LaZnIn2 [Cmcm] | r2SCAN | colour parameter L*: 82 | CIELAB a*: -1 | CIELAB b*: 0.00 | C*ab: 1
Y3Ag5 [P-62m] | r2SCAN | colour parameter L*: 79 | CIELAB a*: -1 | CIELAB b*: 1 | C*ab: 2
Sc2PdZn6 [C2/m, No. 12] | r2SCAN | colour parameter L*: 79 | CIELAB a*: 2 | CIELAB b*: 5 | C*ab: 6
LaRuSi2 [P21/m, No. 11] | r2SCAN | colour parameter L*: 73 | CIELAB a*: 0.00 | CIELAB b*: 1 | C*ab: 1
Sc4Zn2GaAl [R-3m, No. 166] | r2SCAN | colour parameter L*: 79 | CIELAB a*: 2 | CIELAB b*: 4 | C*ab: 4
Ni5S8 [F-43m, No. 216] | r2SCAN | colour parameter L*: 74 | CIELAB a*: 6 | CIELAB b*: -1 | C*ab: 6
Ca2PtCu3Ga4 [P-4m2, No. 115] | r2SCAN | colour parameter L*: 88 | CIELAB a*: -1 | CIELAB b*: 7 | C*ab: 7
Y6PS5 [C2/m] | r2SCAN | colour parameter L*: 83 | CIELAB a*: 0.00 | CIELAB b*: 75 | C*ab: 75
SrCu4Sn2 [I4/mcm] | r2SCAN | colour parameter L*: 76 | CIELAB a*: 1 | CIELAB b*: -2 | C*ab: 2
MgPt7Sb2 [I4/mmm] | r2SCAN | colour parameter L*: 84 | CIELAB a*: 2 | CIELAB b*: 2 | C*ab: 3
Ca3AuIn2 [P4/mmm, No. 123] | r2SCAN | colour parameter L*: 80 | CIELAB a*: 7 | CIELAB b*: 7 | C*ab: 10
Ta6PdAu [Pm-3, No. 200] | r2SCAN | colour parameter L*: 84 | CIELAB a*: -3 | CIELAB b*: 1 | C*ab: 4
LaIn2 [P6/mmm] | r2SCAN | colour parameter L*: 79 | CIELAB a*: 2 | CIELAB b*: 5 | C*ab: 5
Ag2Zn [P-62m, No. 189] | r2SCAN | colour parameter L*: 91 | CIELAB a*: -2 | CIELAB b*: 0.00 | C*ab: 2
Mo2FeCo3 [P63/mmc, No. 194] | r2SCAN | colour parameter L*: 82 | CIELAB a*: 0.00 | CIELAB b*: 0.00 | C*ab: 1
Ag5TeS6 [C2/m, No. 12] | r2SCAN | colour parameter L*: 69 | CIELAB a*: -3 | CIELAB b*: -1 | C*ab: 3
Ti2Nb2VB6 [Cmmm, No. 65] | r2SCAN | colour parameter L*: 78 | CIELAB a*: 0.00 | CIELAB b*: 7 | C*ab: 7
LaCu8Al4 [I4/mmm, No. 139] | r2SCAN | colour parameter L*: 80 | CIELAB a*: 2 | CIELAB b*: 1 | C*ab: 2
Sc3Ru3Ge2P [P-62m, No. 189] | r2SCAN | colour parameter L*: 74 | CIELAB a*: 0.00 | CIELAB b*: 1 | C*ab: 1
Ca2YTe3 [Immm, No. 71] | r2SCAN+rVV10 | colour parameter L*: 47 | CIELAB a*: -1 | CIELAB b*: -13 | C*ab: 13
Ba2ScIrO6 [Fm-3m, No. 225] | r2SCAN | colour parameter L*: 54 | CIELAB a*: -9 | CIELAB b*: 6 | C*ab: 11
Sc3Pd4Sn [P4/mmm, No. 123] | r2SCAN | colour parameter L*: 71 | CIELAB a*: 7 | CIELAB b*: 11 | C*ab: 13
La2IrAgIn [P21/m] | r2SCAN | colour parameter L*: 76 | CIELAB a*: -1 | CIELAB b*: 3 | C*ab: 3
Zr2Pd3Cu4 [C2/m, No. 12] | r2SCAN | colour parameter L*: 76 | CIELAB a*: 0.00 | CIELAB b*: -2 | C*ab: 2
V4Ni5 [I4/mmm, No. 139] | r2SCAN | colour parameter L*: 84 | CIELAB a*: -1 | CIELAB b*: 1 | C*ab: 2
Th2CmO6 [P-3m1, No. 164] | r2SCAN | colour parameter L*: 45 | CIELAB a*: 1 | CIELAB b*: 0.00 | C*ab: 1
Zr2Rh3Si [R-3m, No. 166] | r2SCAN | colour parameter L*: 81 | CIELAB a*: 0.00 | CIELAB b*: 4 | C*ab: 4
CeAc2CrO6 [Fm-3m, No. 225] | r2SCAN+U | colour parameter L*: 47 | CIELAB a*: 1 | CIELAB b*: -1 | C*ab: 1
Pt [P63/mmc, No. 194] | r2SCAN | colour parameter L*: 90 | CIELAB a*: 1 | CIELAB b*: 5 | C*ab: 5
La2PdAu4Ga3 [P-4m2, No. 115] | r2SCAN | colour parameter L*: 79 | CIELAB a*: -2 | CIELAB b*: 6 | C*ab: 7
ZrTiRh [Imma] | r2SCAN | colour parameter L*: 80 | CIELAB a*: -1 | CIELAB b*: 4 | C*ab: 4
LaNi2B [P6222, No. 180] | r2SCAN | colour parameter L*: 81 | CIELAB a*: 0.00 | CIELAB b*: 1 | C*ab: 1